* cubic Cu17Pt6Pd9 (space group Fm-3m, #225): DFT (r2SCAN) net moment 0.00 μB/atom
* rhombohedral RuFeMn2O6 (space group R3, #146): r²SCAN+U energy of formation -1.72 eV/atom
* triclinic ScPbF7 (space group P-1, #2): DFT (r2SCAN) energy of formation -3.02 eV/atom
* monoclinic NiB2O4 (space group C2/c, #15): hybrid DFT (HSE06) energy of formation -2.22 eV/atom
* orthorhombic Ni3Fe2Si3 (space group Cmcm, #63): DFT (r2SCAN) density 6.89 g/cm³, cohesive energy 5.05 eV/atom, states at Fermi level 0.335 per eV per atom
* monoclinic IrCr2Se5 (space group C2/m, #12): r²SCAN+rVV10 density 7.23 g/cm³, energy above competing phases 62 meV/atom, cohesive energy 4.19 eV/atom, states at Fermi level 0.15 per eV per atom
* Ba4Ti3TaO12 (space group P4/mmm): DFT (r2SCAN) calculated band gap 0.00 eV
* monoclinic MoNb2O6 (space group P2/c, #13): DFT (r2SCAN) net moment 0.00 μB/atom
* tetragonal IrKO4 (space group I41/amd, #141): hybrid DFT (HSE06) calculated least direct gap 2.03 eV
* Ra5Pb2Te4 (space group R-3m): optB86b-vdW volume 44.4 Å³/atom
* CaMo3N5 (space group Pma2), no spin: DFT (r2SCAN) energy of formation -0.76 eV/atom
* trigonal AlNi2 (space group P-3m1, #164): DFT (r2SCAN) net moment 0.00 μB/atom
* ZnMoN2 (space group R3m): DFT (r2SCAN) density 8.01 g/cm³, energy above competing phases 22 meV/atom, cohesive energy 4.59 eV/atom
* orthorhombic OsW (space group Pmma, #51), (111) facet: DFT (r2SCAN) work function 4.94 eV
* tetragonal InRuCa3P4 (space group P-4m2, #115): DFT (r2SCAN) density 3.81 g/cm³, energy above competing phases 149 meV/atom, cohesive energy 4.09 eV/atom, states at Fermi level 0.22 per eV per atom
* orthorhombic Ni2Y2S5 (space group Cmc21, #36): DFT (r2SCAN) volume 18.0 Å³/atom
* monoclinic Zn3W4 (space group Cm, #8): DFT (r2SCAN) volume 15.2 Å³/atom
* BiHfTaO6 (space group Pna21): hybrid DFT (HSE06) net moment 0.00 μB/atom
* CuMg2GaS4 (space group I-4): DFT (r2SCAN) bulk modulus 71 GPa
* Zn3InGaN4 (space group R3m): DFT (r2SCAN) net moment 0.00 μB/atom
* monoclinic Bi2InCdRb (space group P21/m, #11), (11-1) facet: r²SCAN+rVV10 surface energy 0.33 J/m2
* Ruddlesden–Popper V2Sr3O7: hybrid DFT (HSE06) calculated band gap 1.93 eV
* rhombohedral Sc5LiP4S2 (space group R-3m, #166): DFT (r2SCAN) energy of formation -1.79 eV/atom
* rhombohedral CuCa2Ge2As (space group R3m, #160): DFT (r2SCAN) net moment 0.00 μB/atom
* orthorhombic Zn2Ca3S5 (space group Pmn21, #31): DFT (r2SCAN) energy of formation -1.84 eV/atom
* monoclinic CoLuC (space group P21/c, #14): DFT (r2SCAN) volume 13.1 Å³/atom
* monoclinic RuIn2O5 (space group C2/c, #15): DFT (r2SCAN) density 6.94 g/cm³, energy above competing phases 93 meV/atom, cohesive energy 4.67 eV/atom
* trigonal NbInBiTe5 (space group P3, #143): r²SCAN+rVV10 volume 33.9 Å³/atom
* orthorhombic Mn3O2Te (space group Ibam, #72): hybrid DFT (HSE06) calculated least direct gap 0.84 eV
* Bi3MnFe3ThO12 (space group R3): DFT (r2SCAN) net moment 0.00 μB/atom
* orthorhombic Co2MnO6H (space group Pnma, #62): DFT (r2SCAN) energy of formation -1.41 eV/atom
* orthorhombic Sc2BC2F (space group Pnma, #62), (110) facet: DFT (r2SCAN) ionization energy 3.88 eV